First-principles data

We ran MEAM (force field) on Cr8Co (I4/mmm) (uniaxially strained by +2.4% along [100]) and found that its strain energy is 4.240 meV/atom and its uniaxial stress (tension positive) is 4.597 GPa.
When Fe7Cr6 (R-3m) (+1% isotropic strain within the (0001) plane) is calculated with SevenNet-0 (machine-learned potential), the strain energy is 2.328 meV/atom and the half-trace of the in-plane stress tensor (compression negative) is 3.204 GPa.
When Pb4SnSe3Te2 (R3m) (-0.75% isotropic strain within the (11-20) plane) is calculated with r2SCAN, the strain energy is 1.055 meV/atom and the half-trace of the in-plane stress tensor (compression negative) is -0.706 GPa.
When Cu3N (Pm-3m) (+0.8% isotropic strain within the (110) plane) is calculated with r2SCAN+D3(BJ)-ATM, the strain energy is 0.942 meV/atom and the half-trace of the in-plane stress tensor (compression negative) is 1.393 GPa.
We ran PET-MAD-S 1.6 (machine-learned potential) on Mg6SnSiNF (F-43m) (uniaxially strained by -0.8% along [111]) and found that its strain energy is 0.381 meV/atom and its uniaxial stress (tension positive) is -0.917 GPa.
When delafossite ScCuO2 (R-3m) (+4.5% isotropic strain within the (0001) plane) is calculated with PBEsol, the strain energy is 31.84 meV/atom and the half-trace of the in-plane stress tensor (compression negative) is 8.922 GPa.
We ran rev-vdW-DF2 on BiNS2F6 (Cmmm) (shear strain of +1.5% between the [100] and [010] directions) and found that its strain energy is 0.015 meV/atom and its tangential stress is 0.022 GPa.
When TaPt2Ni (I4/mmm) (uniaxially strained by +1% along [001]) is calculated with EAM (force field) (remark: doubtful: it relaxed to a cell whose proportions differ from the given one's by over 8%), the strain energy is 0.371 meV/atom and the uniaxial stress (tension positive) is 0.831 GPa.
When CaLa2RhO6 (R-3) (-2.25% isotropic strain within the (0001) plane) is calculated with r2SCAN (remark: doubtful), the strain energy is 11.10 meV/atom.
When La2AsN (P4/mmm) (-1.2% uniaxial strain along [110]) is calculated with PBEsol, the strain energy is 1.859 meV/atom and the uniaxial stress (tension positive) is -2.121 GPa.
When Nb4W5Mo (P4/mmm) (-2.4% uniaxial strain along [100]) is calculated with PET-OMat-S (machine-learned potential), the strain energy is 8.459 meV/atom and the uniaxial stress (tension positive) is -6.845 GPa.
We ran LDA on monoclinic BaBiO3 (C2/m) (uniaxially strained by +3% along [001]) and found that its strain energy is 6.867 meV/atom and its uniaxial stress (tension positive) is 4.835 GPa.
When HfNbCoSi2 (C2/m) (-3% isotropic strain within the (010) plane) is calculated with PET-OMat-S (machine-learned potential), the strain energy is 24.96 meV/atom and the half-trace of the in-plane stress tensor (compression negative) is -9.114 GPa.
When RbZn4As3 (P4/mmm) (-0.5% isotropic strain within the (001) plane) is calculated with MACE-MPA-0 (machine-learned potential), the strain energy is 0.237 meV/atom and the half-trace of the in-plane stress tensor (compression negative) is -0.328 GPa.
When TiPt7 (I4/mmm) (under biaxial strain of +1% in the (001) plane, other dimensions fixed) is calculated with PET-OMat-S (machine-learned potential), the strain energy is 4.718 meV/atom and the half-trace of the in-plane stress tensor (compression negative) is 4.746 GPa.
We ran LDA on SrGe2I6 (C2/m) (+1% isotropic strain within the (001) plane) and found that its strain energy is 0.670 meV/atom and its half-trace of the in-plane stress tensor (compression negative) is 0.297 GPa.